DFT results

DFT-r2SCAN run on Al5 W1 [P6₃22], Pd on the Al site (site 3 of 3), substituted fraction x = 1/30 finished: lattice constant a = 4.847 Å, lattice constant c = 8.887 Å, mean distance from the doped site to its 12 nearest neighbours = 2.752 Å, change in volume per atom = -0.151 %
DFT-r2SCAN run on La7 Ni16 [Fmm2], Co on the Ni site (6-fold site), substituted fraction x = 1/32 finished: lattice constant a = 10.27 Å, lattice constant b = 10.29 Å, lattice constant c = 14.35 Å, mean distance from the doped site to its 6 nearest neighbours = 2.477 Å, change in volume per atom = -0.139 %